DFT results

GW (G₀W₀@HSE06) gives AgAlHg2Se4 (I-42m, #121) a calculated energy band gap of 1.15 eV.
HSE06 gives O4SiSn (C2221, #20) a calculated energy band gap of 4.89 eV.
LDA predicts that SnGeSi (C2/m) (-2.4% biaxial strain in the (100) plane) has a calculated energy band gap of 0.00 eV.
DD-RSH-CAM gives Sr2ScBiO6 (R-3) (on the lattice of Ba2ScBiO6) a calculated energy band gap of 4.49 eV.
HSE06 gives In2AlGaSbAs3 (Cm) a calculated energy band gap of 0.80 eV.
vdW-DF3-opt2 gives Cu2Si2Y (I4/mmm, #139) a calculated energy band gap of 0.00 eV.
r2SCAN+D3(BJ)-ATM predicts that Ga3InP4 (Pm, #6) (at 1.5 GPa) has a calculated energy band gap of 1.50 eV.
HSE06 gives GeSiO4 (Cmmm) (-1% biaxial strain in the (001) plane) a calculated energy band gap of 5.42 eV.